r2SCAN gives the (101) surface of PuPd8 (I4/mmm) a work function φ of 4.62 eV.

r2SCAN gives the (210) CdPd$_3$La$_2$ surface (Pnma) a work function φ of 3.22 eV.